α-cristobalite SiO₂(101) surface with 4.9 single silanol groups per nm², C atom (in C5H14OSbSiTe; bonded to 2 H, O and C) of the adsorbed product of the step O-Sb(OEt)2* + Te(SiMe3)2 → O-Sb(OEt)(Te(SiMe3))* + SiMe3(OEt) (earlier: Sb(OEt)3 binds at O-H and loses OEt as EtOH), coverage 0.61 × 10¹⁴ cm⁻² by PBEsol ΔSCF on r²SCAN+rVV10 geometries (remark: not checked against measurements; the product may have lower forms; less sure, as electrons probably drifted into a level that the hole pulls down) => core-level C 1s binding-energy shift (relative to C bonded to 2 H, O and C in gaseous Sb(OEt)3) 0.06 eV
clean GaN(10-10), C atom (in C2H5; bonded to 3 H and C; 2.4 Å above the adsorbate-free surface's top heavy atom) of reacted AlEt3 (split into C2H5Al (on Ga and N) and 2 × C2H5 (on Ga)), coverage 1.01 × 10¹⁴ cm⁻² by PBEsol ΔSCF on r²SCAN+rVV10 geometries (remark: not checked against measurements; other products may be lower) => shift in carbon 1s binding energy from that of carbon bonded to 3 H and one C in the gas-phase AlEt3 monomer -0.87 eV
aminated monoclinic HfO₂(001) with 3.8 × 10¹⁴ cm⁻² bridging NH₂ and 3.8 × 10¹⁴ cm⁻² bridging OH, C atom (in C8H25N4Sn; bonded to 3 H and N; 1.8 Å above the adsorbate-free surface's top heavy atom; one of 2 alike) of reacted Sn(NMe2)4 (turned into C8H25N4Sn (with H from the slab, on Hf and N)), coverage 0.95 × 10¹⁴ cm⁻² by PBEsol ΔSCF on r²SCAN+rVV10 geometries (remark: not checked against measurements; the surface is metastable, as it has a lower form; other products may be lower) => C 1s BE shift vs. C bonded to 3 H and N in Sn(NMe2)4(g) -0.64 eV
amorphous Al₂O₃ bearing 7.2 OH groups per square nanometer, C atom (in C12H31MoN4; bonded to 3 H and C; one of 6 alike) of reacted Mo(NtBu)2(NMe2)2 (turned into C12H31MoN4 (with H from the slab, on O)), coverage 0.45 × 10¹⁴ cm⁻² by PBEsol ΔSCF on r²SCAN+rVV10 geometries (remark: not checked against measurements; one small patch, and a learned potential made the glass; the surface is metastable, as it has a lower form; other products may be lower) => core-level C 1s binding-energy shift (relative to C bonded to 3 H and C in gaseous Mo(NtBu)2(NMe2)2) 0.46 eV
F/Si(100)-(2×1) (1 ML, one F per dimer atom), C atom (in C2H8NSi; bonded to 3 H and N; one of 2 alike) of reacted SiH3(NMe2) (split into C2H8FNSi (with F from the slab, with no bond to the surface) and H (on Si)), coverage 0.85 × 10¹⁴ cm⁻² by PBEsol ΔSCF on r²SCAN+rVV10 geometries (remark: not checked against measurements; other products may be lower) => core-level C 1s binding-energy shift (relative to C bonded to 3 H and N in gaseous SiH3(NMe2)) -0.19 eV
Mo(110) surface with a 1/2 ML (2×1) oxygen overlayer in threefold sites, C atom (in C11H19O2; bonded to 3 H and C; one of 6 alike) of reacted 2,2,6,6-tetramethyl-3,5-heptanedione (enol) (split into C11H19O2 (on Mo) and H (on O)), coverage 0.55 × 10¹⁴ cm⁻² by RPBE ΔSCF on r²SCAN+rVV10 geometries (remark: not checked against measurements; other products may be lower) => core-level C 1s binding-energy shift (relative to C bonded to 3 H and C in gaseous Hthd, a mean over 6 such atoms, after adding the adsorbate-free surface's work function) -0.51 eV
(2×2)-O/Ru(0001) (0.25 ML, hcp hollow), C atom (in C2H6N; bonded to 3 H and N; C-N 1.46 Å) of the adsorbed product of the step Hf(NMe2)4 → Hf(NMe2)3* + NMe2*, coverage 0.99 × 10¹⁴ cm⁻² by PBEsol ΔSCF on r²SCAN+rVV10 geometries (remark: not checked against measurements; the product may have lower forms) => core-level C 1s binding-energy shift (relative to C bonded to 3 H and N in gaseous Hf(NMe2)4, a mean over 8 such atoms, after adding the adsorbate-free surface's work function) -0.32 eV
SiO₂ on (11-20) 4H-SiC, C atom (bonded to 3 Si at 1.77 to 1.78 Å; 2.1 Å from the defect's centre; 6.7 Å into the 4H-SiC from the other interface) at a Si vacancy (charge -3; spin moment 1 μB; 6.8 Å into the 4H-SiC from the interface) in a stack by HSE06 ΔSCF (remark: atoms' shifts narrowly missed their lab check; one small model of the interface; the mean of any spin-split line) => C 1s CLS vs. the mean BE inside defect-free 4H-SiC -3.15 eV